At the HSE06 at r2SCAN's lattice level, C on Si's site in β-Si3N4 (space group P63/m) (charge 0, Cs symmetry, local vibrational mode: the 2nd highest of 3, in a phonon gap) (remark: its lab check passed, but had no case like this; may lie within the host's longitudinal optical band) shows a harmonic vibrational frequency of 777 cm⁻¹. According to r2SCAN+rVV10, the band of the torsion of OH bonded to Si (the lower in wavenumber of 2 such; one mode per cell) at the reacting site after the step O-H* + SiPh(OMe)3 → O-SiPh(OMe)2* + MeOH on (101) surface of α-cristobalite SiO₂ with 4.9 Q³ silanols/nm² (1.6 nm² cell) (remark: such values missed their lab check in r2SCAN+rVV10; the product may have lower forms; less sure, as it couples to atoms that were held) has a harmonic frequency of 636 cm⁻¹ and a ν̃_harm with H replaced by ²H of 480 cm⁻¹. According to r2SCAN, a defect pair of Mg replacing Hf and a H interstitial in monoclinic HfO₂ (charge -1, C1 symmetry, local vibrational mode: the 2nd highest of 3, a bend or wag of H across its bond to O) has a harmonic vibrational frequency of 1175 cm⁻¹ and a harmonic vibrational frequency of the deuterated defect (H → D) of 850 cm⁻¹. According to rev-vdW-DF2, the band of the antisymmetric N-H stretch of weakly hydrogen-bonded NH2 bonded to Al (6 modes per cell) at the reacting site before the step N-H* + HfCl4 → N-HfCl3* + HCl on AlN(101̄0) fully covered with Al–NH₂ and N–H groups (one adsorbate per top-layer Al or N) (0.9 nm² cell) has an intensity-weighted ⟨ν̃_harm⟩ of 3443 cm⁻¹. According to rev-vdW-DF2, the band of the rock of OH2 bonded to Ga (3 modes per cell) on GaN(0001) slab with its topmost Ga atoms present as 75% Ga–OH and 25% Ga–H₂O (1.0 nm² cell) (remark: the slab has an unscreened polarization field) has an intensity-weighted ⟨ν̃_harm⟩ of 1145 cm⁻¹. At the r2SCAN+rVV10 level, the band of the umbrella of CH3 bonded to Ge (one mode per cell) at the reacting site after the step SiH3CH3(g) → SiH3* + CH3* (at the two atoms of one dimer (bare Ge and bare Ge)) on otherwise H-covered Si(001)-2×1 (2.4 nm² cell) (remark: the product may have lower forms) shows a harmonic frequency of 1229 cm⁻¹ and a ν̃_harm with H replaced by ²H of 950 cm⁻¹. According to ωB97X-D3(BJ), gaseous TeBr2⁺ (doublet, cation of: tellurium dibromide) has a harmonic vibrational frequency of mode 1 of 3 (ascending order) of 98 cm⁻¹, a harmonic vibrational frequency of mode 2 of 3 (ascending order) of 315 cm⁻¹ and a harmonic vibrational frequency of mode 3 of 3 (ascending order) of 317 cm⁻¹. At the PBEsol level, the band of the umbrella of SiH3 bonded to Si (one mode per cell) at the reacting site after the step Si2H6(g) → Si2H5* + H* (at two bonded surface atoms (bare Ge and bare Ge)) on otherwise hydrogen-covered germanium (110) face (1.4 nm² cell) (remark: the product may have lower forms) shows a harmonic frequency of 808 cm⁻¹. According to HSE06 at r2SCAN's lattice, F on O's site next to Ti on Hf's site in HfSiO4 (space group I41/amd) (charge +1, Cs symmetry, local vibrational mode: the only one, mainly a stretch of Si-F, in a phonon gap) (remark: its lab check passed, but had no case like this) has a harmonic vibrational frequency of 747 cm⁻¹. According to RPBE at r2SCAN's lattice, a native C interstitial in 4H-SiC (4H polytype, charge 0, Cs symmetry, local vibrational mode: the 2nd highest of 4, an asymmetric Si-C-Si stretch) (remark: the ground state's spin is unsure) has a harmonic vibrational frequency of 1016 cm⁻¹. At the HSE06 at r2SCAN's lattice level, a N interstitial in InGaZnO₄ (space group P2/m) (Ga and Zn ordered in rows, charge +3, C1 symmetry, local vibrational mode: the 3rd highest of 3 found about its light atoms) (remark: its lab check passed, but had no case like this; further local modes may be missing) shows a harmonic vibrational frequency of 919 cm⁻¹. According to rev-vdW-DF2, the band of the bend of OH bonded to three Ru (2 modes per cell) at the reacting site after the step H2O → OH* + H* (H2O dissociates at a bond to H) on clean (0001) surface of ruthenium (1.0 nm² cell) (remark: such values missed their lab check in r2SCAN+rVV10; the product may have lower forms) has an intensity-weighted ⟨ν̃_harm⟩ of 464 cm⁻¹. At the PBEsol at r2SCAN's lattice level, a defect pair of C replacing O and a H interstitial in alpha-Al₂O₃ (charge 0, C1 symmetry, local vibrational mode: the 2nd highest of 2, a bend or wag of H across its bond to C) shows a harmonic vibrational frequency of 1134 cm⁻¹. At the r2SCAN level, interstitial C in zinc-blende SiGe (space group F-43m) (an ordered alloy, charge +1, C2v symmetry, local vibrational mode: the 3rd highest of 4, mostly of atoms other than the defect's C) shows a harmonic vibrational frequency of 429 cm⁻¹ and an ω_harm (64-site cell, 1 k-point) of 436 cm⁻¹. According to ωB97X-D3(BJ), gaseous ZrClBr2⁻ (triplet, anion of: dibromochlorozirconium) (remark: a ground state's spin is unsure) has a harmonic vibrational frequency of mode 1 of 6 (ascending order) of 32 cm⁻¹, a harmonic vibrational frequency of mode 2 of 6 (ascending order) of 52 cm⁻¹, a harmonic vibrational frequency of mode 3 of 6 (ascending order) of 52 cm⁻¹, a harmonic vibrational frequency of mode 4 of 6 (ascending order) of 208 cm⁻¹, a harmonic vibrational frequency of mode 5 of 6 (ascending order) of 228 cm⁻¹ and a harmonic vibrational frequency of mode 6 of 6 (ascending order) of 342 cm⁻¹. At the rev-vdW-DF2 level, the band of the symmetric Si-H stretch of SiH2 bonded to two Si (one mode per cell) at the reacting site after the step Si2H6(g) → Si2H5* + H* (at the two atoms of one dimer (bare Si and bare Si)) on clean Si0.25Ge0.75(001)-2×1 (2.5 nm² cell) (remark: the product may have lower forms) shows a harmonic frequency of 2102 cm⁻¹.